Computed values

Formula	Symmetry	System	Theory	Remark	Result
CuRh$_5$Y$_6$ (010) surface	Cmmm	7.2-Å-thick slab	DFT-PBEsol	doubtful	density of states within about 0.2 eV of the Fermi energy 0.636 states/eV per atom
Zn$_2$TlCsSb$_2$ (11-20) surface	P-3m1	9.0-Å-thick slab	DFT-PBEsol	-	ionisation energy 3.57 eV